With PBEsol, we obtain for Ge-site In (8-fold site) in PdNi$_{5}$PtGe$_{4}$ (space group P3m1) (1/12 substitution) a DOS within ~0.4 eV of E$_{F}$ of 0.537 states/eV per atom.
With HSE06, we obtain for a neutral vacancy on the Zr sublattice (site 2 of 2) in Zr$_{2}$TiSiO$_{8}$ (space group Cmm2) (48-site supercell, all Δμ = 0 relative to the elemental phases) a formation enthalpy of 16.43 eV.
With r2SCAN, we obtain for neutral In on the Ga site in ordered ScIn$_{0.8}$Ga$_{0.2}$ (space group P4/mmm) (40-atom supercell) a mean outward relaxation of the nearest neighbours around the defect of 0.049 Å and a largest host-atom relaxation distance of 0.076 Å.
With PBEsol, we obtain for VW$_{4}$Sn (space group Amm2) an atomic volume of 15.9 Å3/atom.
Calculations on Cs6BiSbTe6 (space group R3m) with r2SCAN+rVV10 (remark: doubtful: it includes the strain energy of another functional's geometry) yield a ΔH$_{f}$ of -0.94 eV/atom.
With HISS, we obtain for PtSbAs (space group P2$_{1}$/c) a calculated bandgap energy of 0.00 eV.
With r2SCAN, we obtain for the (110) K$_{2}$YO$_{6}$I surface (space group Fm-3m) (5.8 Å thick film) an electron affinity χ of 3.12 eV.
Calculations on HfNiSi (space group R-3m) with HSE12s yield a calculated E$_{g}$^dir of 0.251 eV.